Calculated properties

formula, symmetry, case, functional, remark, result
Ca₅Ta₄O₁₅, No. 165, -, r²SCANh, -, computed min. direct gap 4.75 eV; computed band gap with SOC 4.63 eV; volumetric mass density 6.42 g cm⁻³; decomposition energy (negative if stable) 60 meV atom⁻¹
LaInN₂, No. 166, temperature: 300, Boltzmann equation in r²SCAN, -, "r2SCAN BTE lattice thermal conductivity at 300 K, averaged over x, y and z 4.03 W/m-K; r2SCAN BTE phonon thermal conductivity κ_ph in the direction of poorest heat conduction at 300 K 3.99 W/m-K; ratio of maximum to minimum directional lattice thermal conductivity at 300 K from the Boltzmann transport equation with the r2SCAN functional 1.03; average frequency-normalised phonon broadening at 300 K at the r2SCAN level 5.6 %; proportion of κ_L due to wave-like phonon tunnelling at 300 K (Boltzmann equation, r2SCAN) 7.15 %"
Cu₂ZnSiSe₄, No. 121, temperature: 300, "Boltzmann equation in PET-MAD, on a structure that the potential relaxed and DFT didn't", -, "orientationally averaged κ_ph at T = 300 K from the BTE with MLIP force constants 4.69 W/m-K; phonon thermal conductivity in the direction of highest conductivity at 300 K from Boltzmann transport calculations with an ML potential 4.78 W/m-K; Boltzmann-transport lattice thermal conductivity κ_l along the poorest-conducting direction at 300 K from a machine-learned force field 4.52 W/m-K; MLIP-based Boltzmann-transport lattice thermal conductivity anisotropy (highest/lowest direction) at 300 K 1.06; average lattice thermal conductivity without isotope scattering at 300 K from the Boltzmann transport equation with a machine-learned interatomic potential 4.75 W/m-K; coherence fraction κ_C/κ_L at 300 K (MLIP, BTE) 2.47 %"
Y₂HfO₅(101̄), No. 15, -, r²SCAN, perhaps lowered by a distortion, surface energy γ 1.22 J/m^2